Computed values

Sr17Cu18AgP18 in C2, (11-1) surface by r2SCAN meta-GGA -> surface energy γ 1.0 J m-2
BaBi<sub>3</sub>(001) slab in C2/m by r2SCAN meta-GGA -> surface energy γ 0.3 J m-2
Li<sub>2</sub>Mg<sub>2</sub>Ag<sub>5</sub>(021) slab in P-1 by r2SCAN meta-GGA -> surface energy γ 0.8 J m-2
Ag<sub>2</sub>MgSiO<sub>4</sub>(101) slab in I-4 by r2SCAN meta-GGA (remark: may be polar) -> surface energy γ 1.0 J m-2
Pt<sub>6</sub>ZnIn(113) slab in P4/mmm by r2SCAN meta-GGA -> surface energy γ 1.6 J m-2
Ca<sub>4</sub>Al<sub>6</sub>O<sub>13</sub>(211) slab in I-43m by r²SCAN+rVV10 -> surface energy γ 1.5 J m-2
Mg(BF<sub>4</sub>)F(130) slab in C2/c by r2SCAN meta-GGA -> surface energy γ 0.4 J m-2
hcp Ba(10-10) slab in P6<sub>3</sub>/mmc by r2SCAN meta-GGA -> surface energy γ 0.3 J m-2
Ca3Au3In in Pnma, (101) surface by r2SCAN meta-GGA -> surface energy γ 0.8 J m-2
NiTaO<sub>4</sub>(100) slab in I4<sub>1</sub>md by r2SCAN meta-GGA -> surface energy γ 0.8 J m-2
CaLa<sub>2</sub>Bi<sub>2</sub>(310) slab in P4/mbm by r²SCAN+rVV10 -> surface energy γ 0.9 J m-2
SrPb<sub>7</sub>Zr<sub>4</sub>Ti<sub>4</sub>O<sub>24</sub>(111) slab in Fmm2 by r2SCAN meta-GGA -> surface energy γ 1.0 J m-2